Simulation summary

Calculations on one CO2 molecule in hydrogenated amorphous carbon (a-C:H) with 36% H (modelled as C96H54) (at one cell's lowest site, centred 2.8 Å from the nearest atom of the undisturbed glass, closest contact O to H 2.45 Å) with PBE0-D3(BJ) on r²SCAN+rVV10 geometries (remark: not checked against measurements; the glass is a bond-switching model; for the intact gas, which may also react with the glass) yield a solution energy (relative to the free gas, negative if bound) of -0.42 eV. With HSE06 on r²SCAN geometries, we obtain for an extra Al atom in fluorosilicate glass (SiOF) with 7% F (charge state 0, ground-state site in each structural model, averaged over models) (remark: not checked against measurements; the glass is a bond-switching model) an E<sub>sol</sub> vs. isolated Al atom of -1.17 eV.